Computed values

Task: estimate the DFT (PBEsol) result for a neutral Ga vacancy in Ba4Ag2Ga (space group #166) (28-atom cell, from the pure elements).
Answer: defect formation enthalpy ΔHf 0.78 eV

Task: estimate the DFT (PBEsol) result for a neutral H interstitial defect in TaAu4 (space group #12) (30-atom cell, Au-rich).
Answer: defect formation enthalpy ΔHf 0.80 eV

Q: What does DFT (PBEsol) give for a neutral N vacancy (site 3 of 6) in Hf6ZrCN6 (space group R3m) (56-atom cell, from the pure elements)?
A: The defect formation enthalpy ΔHf is 3.38 eV.

Q: What does BLYP give for a neutral Si antisite on the Sn site (site 1 of 2) in SnSi6 (space group #8) (42-atom cell, Sn-rich) (remark: doubtful: it includes the strain energy of another functional's geometry)?
A: The defect formation enthalpy ΔHf is -1.50 eV.